Computed values

[r2SCAN+rVV10] β-vanadium pentoxide: mass per unit volume = 3.87 g cm⁻³, decomposition energy ΔE_d (compound minus competing phases) = 16 meV per atom, crystal binding energy relative to isolated atoms = 5.94 eV atom⁻¹; vs measured: V2O5 (Pmmn): density 3.357 g/cm³, cohesive energy 5.68 eV per atom (atomization enthalpy at 298 K, from measured heats, thermochemical cycle)